Computed values

Formula  Space group  Case  Theory  Remark  Result
ZrNi  -  (010) thin film, thickness ~10 Å, Ti replacing the outermost Zr atoms  GGA-PBEsol  -  density of electronic states g(E) within roughly 0.2 eV on either side of the Fermi level 1.224 states/eV per atom
(110) Mn3Al surface  Fm-3m, No. 225  4.0 Å thick  GGA-PBE  not the ground state; doubtful: the cells may be in different spin or electronic states, so their differences needn't come from the stated change  density of electronic states g(E) within roughly 0.2 eV on either side of the Fermi level 1.069 states/eV per atom; spin polarisation of the electronic states near the Fermi level -5.00 %; maximum site-projected spin moment 2.566 μ_B
HfVSe4  C2/m, No. 12  -  rSCAN  -  density of electronic states g(E) within roughly 0.2 eV on either side of the Fermi level 0.335 states/eV per atom; spin polarisation of the electronic states near the Fermi level 62.77 %; maximum site-projected spin moment 1.401 μ_B
(001) Ta2CrSi6 surface  C222, No. 21  12.9 Å thick  r2SCAN+rVV10  doubtful  density of electronic states g(E) within roughly 0.2 eV on either side of the Fermi level 0.554 states/eV per atom
PtCu  -  (11-20) film, about 10 Å thick ({110} on the underlying cubic axes)  GGA-PBEsol  doubtful  density of electronic states g(E) within roughly 0.2 eV on either side of the Fermi level 0.599 states/eV per atom
alpha-tin(II) oxide  P4/nmm, No. 129  -  r2SCAN+rVV10  -  density of electronic states g(E) within roughly 0.2 eV on either side of the Fermi level 0.037 states/eV per atom
Ag2Cu2Al  R3m, No. 160  -  r²SCAN  -  density of electronic states g(E) within roughly 0.2 eV on either side of the Fermi level 0.278 states/eV per atom
orthorhombic TiNiSi  Pnma  (100) surface, 9.2 Å film  LDA  -  density of electronic states g(E) within roughly 0.2 eV on either side of the Fermi level 0.703 states/eV per atom
elemental lithium  -  (0001) thin film, thickness ~10 Å, Ag replacing the outermost Li atoms  PW91  -  density of electronic states g(E) within roughly 0.2 eV on either side of the Fermi level 0.363 states/eV per atom
SnCuO2  P4mm  -  PBE+D3(BJ)  -  density of electronic states g(E) within roughly 0.2 eV on either side of the Fermi level 0.461 states/eV per atom; mean magnitude of the group velocity on the Fermi surface 3.225 10⁵ m/s
barium silicide  P6/mmm, No. 191  -  GGA-PBEsol  -  density of electronic states g(E) within roughly 0.2 eV on either side of the Fermi level 0.582 states/eV per atom; mean magnitude of the group velocity on the Fermi surface 5.670 10⁵ m/s
titanium  -  (10-10) thin film, thickness ~13 Å, Nb replacing the outermost Ti atoms  WC  -  density of electronic states g(E) within roughly 0.2 eV on either side of the Fermi level 1.380 states/eV per atom
(11-20) Co2Al surface  P-3m1, No. 164  5.9 Å thick  r²SCAN  -  density of electronic states g(E) within roughly 0.2 eV on either side of the Fermi level 0.654 states/eV per atom; spin polarisation of the electronic states near the Fermi level -43.59 %; maximum site-projected spin moment 2.105 μ_B
(010) PtPdGeSi surface  Pmc21, No. 26  18.3 Å thick  GGA-PBEsol  -  density of electronic states g(E) within roughly 0.2 eV on either side of the Fermi level 0.326 states/eV per atom
(11-20) RuNiSi4 surface  R-3m, No. 166  7.7 Å thick  GGA-PBE  doubtful  density of electronic states g(E) within roughly 0.2 eV on either side of the Fermi level 0.396 states/eV per atom
Ni3Sn  Pmmn, No. 59  -  LDA  doubtful  density of electronic states g(E) within roughly 0.2 eV on either side of the Fermi level 0.616 states/eV per atom